formula; space group; system; theory; remark; result
NiBi2; Pa-3; Pb substituting for Bi, 1 in 16; MGGAC; -; electronic DOS in a window of about ±0.4 eV centered on the Fermi energy 0.487 states/eV per atom
RhZnSb; F-43m; -; optB88-vdW; -; electronic DOS in a window of about ±0.4 eV centered on the Fermi energy 0.561 states/eV per atom
Au3Cu2Ge; P4/mmm; -; DFT (r2SCAN); -; electronic DOS in a window of about ±0.4 eV centered on the Fermi energy 0.312 states/eV per atom
Nb3Mo; P4/mmm; -; r2SCAN+rVV10; -; electronic DOS in a window of about ±0.4 eV centered on the Fermi energy 1.089 states/eV per atom
hexagonal YSi2; -; rhenium-on-yttrium substitution, 25% Re; DFT (r2SCAN); -; electronic DOS in a window of about ±0.4 eV centered on the Fermi energy 0.385 states/eV per atom
SrAg3Al2; P6/mmm; indium-on-silver substitution, 1 in 18; vdW-DF2; -; electronic DOS in a window of about ±0.4 eV centered on the Fermi energy 0.483 states/eV per atom
Si5C3; P3m1; neutral antisite carbon on the silicon sublattice (site 5 of 5), 32-atom cell; DFT (r2SCAN); -; electronic DOS in a window of about ±0.4 eV centered on the Fermi energy 0.127 states/eV per atom
Sc2NbSi2; P4/mbm; hafnium-on-niobium substitution, 1 in 6; DFT (LDA); -; electronic DOS in a window of about ±0.4 eV centered on the Fermi energy 0.859 states/eV per atom
Zr2MoRh; Fm-3m; -; DFT (LDA); doubtful; electronic DOS in a window of about ±0.4 eV centered on the Fermi energy 0.873 states/eV per atom
Mn2Ge; P6_3/mmc; silver-on-manganese substitution (11-fold site), 25% Ag; hybrid DFT (HSE06); -; "electronic DOS in a window of about ±0.4 eV centered on the Fermi energy 0.311 states/eV per atom; spin polarization P close to the Fermi level -11.42 %; total magnetic moment per cell 12.89 Bohr magnetons; maximum local spin moment 4.455 Bohr magnetons"
Al3N2As; P6_3mc; magnesium-on-aluminum substitution (next to 4 N), 1 in 24; DFT-PBEsol; -; electronic DOS in a window of about ±0.4 eV centered on the Fermi energy 0.128 states/eV per atom
MgSc3N; P1; oxygen-on-nitrogen substitution (site 2 of 2), 1 in 6; OFR2; -; electronic DOS in a window of about ±0.4 eV centered on the Fermi energy 0.921 states/eV per atom
SrMoF6; Fm-3m; neutral Sr vacancy, 32-atom cell; TM; doubtful: the average over energy may be far from the value at the Fermi level itself, and can even change the other way; electronic DOS in a window of about ±0.4 eV centered on the Fermi energy 0.404 states/eV per atom
HfTiN; P3m1; neutral native titanium interstitial, 27-atom cell; r2SCAN+SOC; -; electronic DOS in a window of about ±0.4 eV centered on the Fermi energy 0.473 states/eV per atom
Zr2V3Pt; P6_3/mmc; -; vdW-DF3-opt1; -; electronic DOS in a window of about ±0.4 eV centered on the Fermi energy 1.060 states/eV per atom
RuCoAl2; Cmmm; -; DFT-PBEsol; doubtful: it relaxed to a cell whose proportions differ from the given one's by over 8%; "electronic DOS in a window of about ±0.4 eV centered on the Fermi energy 0.622 states/eV per atom; G_VRH 118.6 GPa; E_VRH 297.9 GPa; elastic stiffness constant C11 325.7 GPa; elastic stiffness constant C12 132.4 GPa; elastic stiffness constant C13 142.9 GPa"
CrRhPtPd; P4mm; vanadium-on-chromium substitution, 1 in 8; DFT (r2SCAN); -; "electronic DOS in a window of about ±0.4 eV centered on the Fermi energy 0.799 states/eV per atom; spin polarization P close to the Fermi level 1.92 %; total magnetic moment per cell 2.53 Bohr magnetons; maximum local spin moment 2.761 Bohr magnetons"
PuSi; Pnma; germanium-on-silicon substitution, 25% Ge; DFT-PBEsol; doubtful; electronic DOS in a window of about ±0.4 eV centered on the Fermi energy 2.765 states/eV per atom
Pd6SnTe2; Cm; gallium-on-tin substitution, 1 in 4; rev-vdW-DF2; -; electronic DOS in a window of about ±0.4 eV centered on the Fermi energy 0.443 states/eV per atom
CoNiCuAl; F-43m; tin-on-aluminum substitution, 1 in 8; DFT (LDA); -; electronic DOS in a window of about ±0.4 eV centered on the Fermi energy 0.851 states/eV per atom
Ca6As3O2; Fmmm; germanium-on-arsenic substitution (8-fold site), 1 in 9; DFT (LDA); -; electronic DOS in a window of about ±0.4 eV centered on the Fermi energy 0.467 states/eV per atom
Ir2Ni3Pt9Ag2; I4/mmm; -; DFT-PBEsol; doubtful; electronic DOS in a window of about ±0.4 eV centered on the Fermi energy 1.250 states/eV per atom
Y2ScInO; P4/mmm; neutral antisite yttrium on the indium sublattice, 30-atom cell; vdW-DF-cx; -; electronic DOS in a window of about ±0.4 eV centered on the Fermi energy 0.800 states/eV per atom
V3Mo2Rh; P4/mmm; neutral vacancy on the vanadium sublattice (next to 4 Mo, 4 Rh and 6 V), 24-atom cell; r2SCAN+D3(BJ); -; electronic DOS in a window of about ±0.4 eV centered on the Fermi energy 0.802 states/eV per atom
MoRu10Co; R-3; -; DFT (r2SCAN); -; electronic DOS in a window of about ±0.4 eV centered on the Fermi energy 1.073 states/eV per atom
Hf4Ru7Si6; Im-3m; neutral vacancy on the hafnium sublattice, 34-atom cell; vdW-DF2; -; electronic DOS in a window of about ±0.4 eV centered on the Fermi energy 0.747 states/eV per atom
TiTaW2; F-43m; neutral oxygen interstitial, 32-atom cell; DFT-PBEsol; -; electronic DOS in a window of about ±0.4 eV centered on the Fermi energy 0.939 states/eV per atom
Hf2TaS5Te; P3m1; -; HSE06+D3(BJ); -; electronic DOS in a window of about ±0.4 eV centered on the Fermi energy 0.259 states/eV per atom
Al4NPAs2; Pmm2; sulfur-on-nitrogen substitution, 1 in 4; DFT (r2SCAN); -; electronic DOS in a window of about ±0.4 eV centered on the Fermi energy 0.088 states/eV per atom
YSc2Pd4In; R-3m; -; DFT-PBEsol; -; electronic DOS in a window of about ±0.4 eV centered on the Fermi energy 0.591 states/eV per atom
TiFePt2; P4/mmm; Ni substituting for Fe, 1 in 8; r2SCAN+rVV10; doubtful; "electronic DOS in a window of about ±0.4 eV centered on the Fermi energy 0.447 states/eV per atom; spin polarization P close to the Fermi level -64.93 %; total magnetic moment per cell 13.05 Bohr magnetons; maximum local spin moment 2.835 Bohr magnetons"
La6YS8; I4/mmm; neutral vacancy on the lanthanum sublattice, 30-atom cell; BEEF-vdW; doubtful; electronic DOS in a window of about ±0.4 eV centered on the Fermi energy 0.490 states/eV per atom